Simulation summary

CuNi4Zr (F-43m, no. 216) by DFT (LDA) → cell volume per atom 12 Å^3/atom